Relaxed structures from a DFT study of EtOH adsorbed on bare Ru(10-10)

They can include metastable forms and reference structures, such as a clean host or a free molecule. Learned potentials proposed many of the starting structures, and made any amorphous part.

A slab (C2H6ORu64), relaxed in r2SCAN+rVV10 with the first 32 atoms held:
73
Lattice="10.788 0 0 -5.394 8.5036 0 0 0 29" pbc="T T F"
Ru 0 1.063 5
Ru 2.697 1.063 5
Ru 5.394 1.063 5
Ru 8.091 1.063 5
Ru -2.697 5.315 5
Ru 0 5.315 5
Ru 2.697 5.315 5
Ru 5.394 5.315 5
Ru -1.349 3.189 5.779
Ru 1.349 3.189 5.779
Ru 4.045 3.189 5.779
Ru 6.743 3.189 5.779
Ru -4.045 7.441 5.779
Ru -1.349 7.441 5.779
Ru 1.349 7.441 5.779
Ru 4.045 7.441 5.779
Ru 1.349 1.063 7.336
Ru 4.045 1.063 7.336
Ru 6.743 1.063 7.336
Ru 9.44 1.063 7.336
Ru -1.349 5.315 7.336
Ru 1.349 5.315 7.336
Ru 4.045 5.315 7.336
Ru 6.743 5.315 7.336
Ru 0 3.189 8.114
Ru 2.697 3.189 8.114
Ru 5.394 3.189 8.114
Ru 8.091 3.189 8.114
Ru -2.697 7.441 8.114
Ru 0 7.441 8.114
Ru 2.697 7.441 8.114
Ru 5.394 7.441 8.114
Ru 0 1.06 9.703
Ru 2.696 1.064 9.705
Ru 5.395 1.06 9.701
Ru 8.092 1.065 9.705
Ru -2.697 5.317 9.702
Ru 0.001 5.315 9.705
Ru 2.698 5.317 9.706
Ru 5.394 5.319 9.703
Ru -1.344 3.188 10.468
Ru 1.346 3.186 10.469
Ru 4.046 3.186 10.465
Ru 6.742 3.188 10.466
Ru -4.048 7.439 10.479
Ru -1.351 7.439 10.479
Ru 1.351 7.44 10.482
Ru 4.046 7.441 10.481
Ru 1.348 1.054 12.015
Ru 4.05 1.069 12.017
Ru 6.735 1.072 12.016
Ru 9.444 1.063 12.013
Ru -1.344 5.307 12.02
Ru 1.347 5.306 12.02
Ru 4.045 5.308 12.007
Ru 6.752 5.307 12.008
Ru 0.001 3.181 12.69
Ru 2.7 3.191 12.686
Ru 5.397 3.197 12.688
Ru 8.089 3.189 12.689
Ru -2.675 7.449 12.684
Ru -0.009 7.437 12.684
Ru 5.392 7.442 12.74
Ru 2.675 7.452 12.689
H 6.133 6.141 14.787
H 3.013 7.901 14.812
O 5.505 6.876 14.886
H 3.917 5.544 15.088
C 4.354 6.391 15.629
C 3.369 7.513 15.788
H 2.494 7.171 16.34
H 3.815 8.367 16.301
H 4.719 6.052 16.602

A slab (C2H6ORu64), relaxed in r2SCAN+rVV10 with the first 32 atoms held:
73
Lattice="10.788 0 0 -5.394 8.5036 0 0 0 29" pbc="T T F"
Ru 0 1.063 5
Ru 2.697 1.063 5
Ru 5.394 1.063 5
Ru 8.091 1.063 5
Ru -2.697 5.315 5
Ru 0 5.315 5
Ru 2.697 5.315 5
Ru 5.394 5.315 5
Ru -1.349 3.189 5.779
Ru 1.349 3.189 5.779
Ru 4.045 3.189 5.779
Ru 6.743 3.189 5.779
Ru -4.045 7.441 5.779
Ru -1.349 7.441 5.779
Ru 1.349 7.441 5.779
Ru 4.045 7.441 5.779
Ru 1.349 1.063 7.336
Ru 4.045 1.063 7.336
Ru 6.743 1.063 7.336
Ru 9.44 1.063 7.336
Ru -1.349 5.315 7.336
Ru 1.349 5.315 7.336
Ru 4.045 5.315 7.336
Ru 6.743 5.315 7.336
Ru 0 3.189 8.114
Ru 2.697 3.189 8.114
Ru 5.394 3.189 8.114
Ru 8.091 3.189 8.114
Ru -2.697 7.441 8.114
Ru 0 7.441 8.114
Ru 2.697 7.441 8.114
Ru 5.394 7.441 8.114
Ru -0.001 1.059 9.704
Ru 2.696 1.063 9.704
Ru 5.393 1.061 9.704
Ru 8.091 1.063 9.704
Ru -2.698 5.313 9.705
Ru 0 5.318 9.703
Ru 2.698 5.314 9.705
Ru 5.394 5.318 9.704
Ru -1.347 3.191 10.467
Ru 1.347 3.192 10.467
Ru 4.048 3.192 10.468
Ru 6.739 3.189 10.467
Ru -4.048 7.442 10.477
Ru -1.355 7.442 10.482
Ru 1.354 7.442 10.48
Ru 4.044 7.443 10.477
Ru 1.351 1.073 12.007
Ru 4.05 1.072 12.019
Ru 6.74 1.068 12.019
Ru 9.436 1.07 12.011
Ru -1.344 5.308 12.02
Ru 1.346 5.31 12.019
Ru 4.048 5.321 12.016
Ru 6.747 5.311 12.013
Ru 0 3.182 12.69
Ru 2.696 3.19 12.689
Ru 5.394 3.194 12.689
Ru 8.093 3.187 12.689
Ru -2.677 7.444 12.683
Ru 0.002 7.441 12.686
Ru 2.676 7.438 12.689
Ru 5.396 7.431 12.725
H 0.095 0.43 14.765
O 5.489 7.968 14.874
H -3.223 7.732 14.994
H 6.397 5.504 15.133
C -4.122 7.571 15.624
C 6.52 6.13 16.02
H -3.37 5.8 16.545
H -4.039 8.233 16.49
H 5.657 5.993 16.672

A slab (C2H6ORu64), relaxed in r2SCAN+rVV10 with the first 32 atoms held:
73
Lattice="10.788 0 0 -5.394 8.5036 0 0 0 29" pbc="T T F"
Ru 0 1.063 5
Ru 2.697 1.063 5
Ru 5.394 1.063 5
Ru 8.091 1.063 5
Ru -2.697 5.315 5
Ru 0 5.315 5
Ru 2.697 5.315 5
Ru 5.394 5.315 5
Ru -1.349 3.189 5.779
Ru 1.349 3.189 5.779
Ru 4.045 3.189 5.779
Ru 6.743 3.189 5.779
Ru -4.045 7.441 5.779
Ru -1.349 7.441 5.779
Ru 1.349 7.441 5.779
Ru 4.045 7.441 5.779
Ru 1.349 1.063 7.336
Ru 4.045 1.063 7.336
Ru 6.743 1.063 7.336
Ru 9.44 1.063 7.336
Ru -1.349 5.315 7.336
Ru 1.349 5.315 7.336
Ru 4.045 5.315 7.336
Ru 6.743 5.315 7.336
Ru 0 3.189 8.114
Ru 2.697 3.189 8.114
Ru 5.394 3.189 8.114
Ru 8.091 3.189 8.114
Ru -2.697 7.441 8.114
Ru 0 7.441 8.114
Ru 2.697 7.441 8.114
Ru 5.394 7.441 8.114
Ru 0.001 1.058 9.703
Ru 2.696 1.061 9.706
Ru 5.394 1.063 9.705
Ru 8.091 1.061 9.702
Ru -2.698 5.313 9.705
Ru -0.001 5.317 9.701
Ru 2.698 5.314 9.705
Ru 5.394 5.319 9.703
Ru -1.348 3.19 10.465
Ru 1.348 3.192 10.465
Ru 4.048 3.192 10.469
Ru 6.738 3.19 10.467
Ru -4.045 7.441 10.482
Ru -1.351 7.441 10.482
Ru 1.351 7.443 10.479
Ru 4.048 7.443 10.479
Ru 1.35 1.07 12.007
Ru 4.047 1.072 12.02
Ru 6.738 1.071 12.02
Ru 9.431 1.071 12.008
Ru -1.341 5.306 12.016
Ru 1.344 5.309 12.017
Ru 4.046 5.323 12.015
Ru 6.738 5.314 12.012
Ru -0.003 3.181 12.688
Ru 2.694 3.187 12.686
Ru 5.393 3.196 12.69
Ru 8.093 3.189 12.689
Ru -2.674 7.429 12.688
Ru 0.009 7.445 12.684
Ru 2.675 7.433 12.684
Ru 5.396 7.44 12.74
H 10.043 0.223 14.794
H -3.054 6.959 14.787
O 5.283 7.997 14.889
H 1.471 0.835 15.069
C -4.349 8.493 15.62
C -3.357 7.376 15.77
H -3.776 6.536 16.326
H -2.456 7.733 16.267
H 0.687 0.33 16.596

A slab (C2H6ORu64), relaxed in r2SCAN+rVV10 with the first 32 atoms held:
73
Lattice="10.788 0 0 -5.394 8.5036 0 0 0 29" pbc="T T F"
Ru 0 1.063 5
Ru 2.697 1.063 5
Ru 5.394 1.063 5
Ru 8.091 1.063 5
Ru -2.697 5.315 5
Ru 0 5.315 5
Ru 2.697 5.315 5
Ru 5.394 5.315 5
Ru -1.349 3.189 5.779
Ru 1.349 3.189 5.779
Ru 4.045 3.189 5.779
Ru 6.743 3.189 5.779
Ru -4.045 7.441 5.779
Ru -1.349 7.441 5.779
Ru 1.349 7.441 5.779
Ru 4.045 7.441 5.779
Ru 1.349 1.063 7.336
Ru 4.045 1.063 7.336
Ru 6.743 1.063 7.336
Ru 9.44 1.063 7.336
Ru -1.349 5.315 7.336
Ru 1.349 5.315 7.336
Ru 4.045 5.315 7.336
Ru 6.743 5.315 7.336
Ru 0 3.189 8.114
Ru 2.697 3.189 8.114
Ru 5.394 3.189 8.114
Ru 8.091 3.189 8.114
Ru -2.697 7.441 8.114
Ru 0 7.441 8.114
Ru 2.697 7.441 8.114
Ru 5.394 7.441 8.114
Ru -0.001 1.064 9.704
Ru 2.699 1.064 9.704
Ru 5.394 1.065 9.706
Ru 8.09 1.063 9.706
Ru -2.698 5.314 9.705
Ru -0.002 5.314 9.705
Ru 2.699 5.314 9.705
Ru 5.393 5.313 9.703
Ru -1.351 3.189 10.483
Ru 1.349 3.189 10.48
Ru 4.047 3.19 10.484
Ru 6.741 3.189 10.48
Ru -4.045 7.444 10.468
Ru -1.347 7.442 10.466
Ru 1.348 7.439 10.468
Ru 4.045 7.441 10.467
Ru 1.348 1.058 12.019
Ru 4.045 1.058 12.017
Ru 6.745 1.05 12.013
Ru 9.444 1.056 12.017
Ru -1.344 5.322 12.016
Ru 1.348 5.319 12.018
Ru 4.041 5.323 12.014
Ru 6.744 5.33 12.007
Ru 0.012 3.188 12.686
Ru 2.68 3.186 12.686
Ru 5.389 3.194 12.704
Ru 8.098 3.188 12.688
Ru -2.7 7.441 12.69
Ru 0.001 7.442 12.689
Ru 2.698 7.441 12.689
Ru 5.398 7.438 12.691
H 5.408 3.867 14.624
H 8.011 3.355 14.708
H 7.218 5.521 14.886
H 5.879 2.169 15.155
C 5.929 3.234 15.393
C 7.354 3.717 15.567
O 7.47 5.097 15.725
H 5.336 3.421 16.291
H 7.817 3.251 16.441

A slab (C2H6ORu64), relaxed in rev-vdW-DF2 with the first 32 atoms held:
73
Lattice="10.8452 0 0 -5.4226 8.5487 0 0 0 29.1537" pbc="T T F"
Ru 0 1.069 5.027
Ru 2.711 1.069 5.027
Ru 5.423 1.069 5.027
Ru 8.134 1.069 5.027
Ru -2.711 5.343 5.027
Ru 0 5.343 5.027
Ru 2.711 5.343 5.027
Ru 5.423 5.343 5.027
Ru -1.356 3.206 5.81
Ru 1.356 3.206 5.81
Ru 4.066 3.206 5.81
Ru 6.779 3.206 5.81
Ru -4.066 7.48 5.81
Ru -1.356 7.48 5.81
Ru 1.356 7.48 5.81
Ru 4.066 7.48 5.81
Ru 1.356 1.069 7.375
Ru 4.066 1.069 7.375
Ru 6.779 1.069 7.375
Ru 9.49 1.069 7.375
Ru -1.356 5.343 7.375
Ru 1.356 5.343 7.375
Ru 4.066 5.343 7.375
Ru 6.779 5.343 7.375
Ru 0 3.206 8.157
Ru 2.711 3.206 8.157
Ru 5.423 3.206 8.157
Ru 8.134 3.206 8.157
Ru -2.711 7.48 8.157
Ru 0 7.48 8.157
Ru 2.711 7.48 8.157
Ru 5.423 7.48 8.157
Ru 5.424 1.067 9.749
Ru -0.001 1.067 9.752
Ru 2.71 1.069 9.752
Ru 8.136 1.069 9.753
Ru -2.711 5.345 9.75
Ru 0.002 5.344 9.751
Ru 2.712 5.345 9.752
Ru 5.422 5.345 9.751
Ru -1.353 3.206 10.516
Ru 1.354 3.204 10.518
Ru 4.067 3.203 10.515
Ru 6.778 3.205 10.515
Ru -4.071 7.479 10.531
Ru -1.358 7.48 10.531
Ru 1.36 7.48 10.533
Ru 4.072 7.479 10.541
Ru 1.357 1.069 12.075
Ru 4.069 1.077 12.078
Ru 6.77 1.08 12.075
Ru 9.489 1.08 12.074
Ru -1.354 5.335 12.077
Ru 1.351 5.333 12.077
Ru 4.066 5.325 12.068
Ru 6.785 5.333 12.069
Ru -2.687 7.483 12.747
Ru -0.011 7.477 12.747
Ru 0 3.201 12.758
Ru 2.712 3.207 12.758
Ru 5.422 3.212 12.758
Ru 8.133 3.207 12.756
Ru 2.693 7.484 12.754
Ru 5.43 7.484 12.776
H 2.835 8.132 14.765
H 5.239 6.048 14.941
O 5.442 7.008 14.942
H 2.836 6.495 15.581
C 3.139 7.548 15.676
H 10.36 0.204 15.848
C 4.624 7.702 15.923
H 2.56 8.002 16.495
H 4.905 7.316 16.916

A slab (C2H6ORu64), relaxed in vdW-DF2 with the first 32 atoms held:
73
Lattice="11.1785 0 0 -5.5893 8.8114 0 0 0 30.0498" pbc="T T F"
Ru 0 1.101 5.181
Ru 2.795 1.101 5.181
Ru 5.589 1.101 5.181
Ru 8.384 1.101 5.181
Ru -2.795 5.507 5.181
Ru 0 5.507 5.181
Ru 2.795 5.507 5.181
Ru 5.589 5.507 5.181
Ru -1.398 3.304 5.988
Ru 1.398 3.304 5.988
Ru 4.191 3.304 5.988
Ru 6.987 3.304 5.988
Ru -4.191 7.71 5.988
Ru -1.398 7.71 5.988
Ru 1.398 7.71 5.988
Ru 4.191 7.71 5.988
Ru 1.398 1.101 7.602
Ru 4.191 1.101 7.602
Ru 6.987 1.101 7.602
Ru 9.782 1.101 7.602
Ru -1.398 5.507 7.602
Ru 1.398 5.507 7.602
Ru 4.191 5.507 7.602
Ru 6.987 5.507 7.602
Ru 0 3.304 8.408
Ru 2.795 3.304 8.408
Ru 5.589 3.304 8.408
Ru 8.384 3.304 8.408
Ru -2.795 7.71 8.408
Ru 0 7.71 8.408
Ru 2.795 7.71 8.408
Ru 5.589 7.71 8.408
Ru 5.589 1.098 10.049
Ru 0 1.1 10.053
Ru 2.793 1.102 10.053
Ru 8.386 1.102 10.053
Ru -2.796 5.508 10.052
Ru 0 5.51 10.05
Ru 2.797 5.508 10.053
Ru 5.589 5.509 10.053
Ru -1.395 3.306 10.838
Ru 1.396 3.305 10.838
Ru 4.193 3.303 10.838
Ru 6.985 3.303 10.837
Ru 1.406 7.71 10.85
Ru -4.198 7.71 10.859
Ru -1.407 7.71 10.851
Ru 4.199 7.71 10.861
Ru 1.4 1.11 12.455
Ru 4.196 1.109 12.459
Ru 6.981 1.111 12.458
Ru 9.778 1.112 12.454
Ru -1.393 5.5 12.459
Ru 1.394 5.498 12.459
Ru 4.189 5.495 12.454
Ru 6.993 5.494 12.452
Ru 0 3.3 13.149
Ru 2.795 3.304 13.149
Ru 5.59 3.309 13.149
Ru 8.384 3.305 13.148
Ru -2.768 7.712 13.135
Ru 0.001 7.709 13.138
Ru 2.767 7.713 13.134
Ru 5.592 7.709 13.167
O 5.745 7.514 15.47
H 5.566 6.59 15.719
H 3.078 8.278 15.721
H -0.301 0.61 16.034
C 5.117 8.431 16.454
C 3.635 8.146 16.656
H 3.468 7.128 17.02
H 8.811 0.032 17.39
H 5.679 8.334 17.385
